Computed values

| Formula | System | Method | Remark | Result |
|---|---|---|---|---|
| clean monoclinic HfO2(-111) surface | etch step Cl2(g) → Cl (on 1 Hf and 1 O) + Cl (on 1 Hf), with the surface's Hf-O parted (Cl2 breaking its Cl-Cl bond), 1.31 nm² cell | r2SCAN+rVV10 | not checked against measurements; a higher saddle may lie on the way; the saddle covers only a later part of the step; the saddle covers only part of the step | reverse reaction barrier 0.43 eV |
| H/Si(110) (H-capped everywhere but the reacting site) | band of the Si-C stretch of CH3 bonded to Si (one mode per cell) at the reacting site after the step SiH3CH3(g) → SiH3* + CH3* (at two bonded surface atoms (bare Si and bare Si)), 1.3 nm² cell | rev-vdW-DF2 | not checked against measurements; the product may have lower forms | IR intensity per cell from the dynamic dipole normal to the surface 0.8 km/mol |